Simulation summary

Calculations on the short-circuited NiSi₂(111)/wz-ZnO(0001)/NiSi₂(111) heterostructure with each electrode terminated by its Si plane (8 cation planes thick, fluorite-type NiSi2 strained to fit the film, abrupt single-domain model, at the interface that the polarization points away from) with r²SCAN+rVV10 (remark: not checked against measurements) yield an areal density of O(film)–Si(electrode) contacts of 8.3 per nm², a minimum O(film)–Si(electrode) interatomic distance d_min of 1.78 angstrom and an average O(film)–Si(electrode) bond length of 1.78 angstrom.